At the r²SCAN level, BaLaAu₃ in Cmcm, #63 shows a bandwidth of hyperbolic dispersion of 0.00 eV and a mean interband ε″ (800–2500 nm) of 31.
At the r²SCAN level, La₃Ag₄Ga₄ in Immm, #71 shows a bandwidth of hyperbolic dispersion of 0.00 eV and a mean interband ε″ (800–2500 nm) of 34.
At the r²SCAN level, Sr₂CuAu₃Ga₄ in P4̄m2, #115 shows a bandwidth of hyperbolic dispersion of 0.00 eV and a mean interband ε″ (800–2500 nm) of 36.
According to r²SCAN, SrCuAu₂ in R3̄m, #166 has a bandwidth of hyperbolic dispersion of 0.00 eV and a mean interband ε″ (800–2500 nm) of 33.
At the r²SCAN level, CaScZr₂N₄ in Imma, #74 shows a bandwidth of hyperbolic dispersion of 0.00 eV and a mean interband ε″ (800–2500 nm) of 0.97.
According to r²SCAN, YCu₂GeSi in I4mm, #107 has a bandwidth of hyperbolic dispersion of 0.00 eV and a mean interband ε″ (800–2500 nm) of 23.
According to r²SCAN, Ca₅Pd₄Au in P4/mmm, #123 has a bandwidth of hyperbolic dispersion of 0.00 eV and a mean interband ε″ (800–2500 nm) of 40.
According to r²SCAN+rVV10, InHfSe₂ in R3m, #160 has a bandwidth of hyperbolic dispersion of 0.17 eV and a mean interband ε″ (800–2500 nm) of 17.
According to r²SCAN, YMg₂Au₃ in P3̄m1, #164 has a bandwidth of hyperbolic dispersion of 0.00 eV and a mean interband ε″ (800–2500 nm) of 47.
At the r²SCAN level, ScPtAg in Cmcm, #63 shows a bandwidth of hyperbolic dispersion of 0.00 eV and a mean interband ε″ (800–2500 nm) of 25.
At the r²SCAN level, Mg2TaNb3N6 in C2/m shows a bandwidth of hyperbolic dispersion of 0.00 eV and a mean interband ε″ (800–2500 nm) of 42.
According to r²SCAN, Er₂Ni₃B₆ in Cmmm, #65 has a bandwidth of hyperbolic dispersion of 0.00 eV and a mean interband ε″ (800–2500 nm) of 36.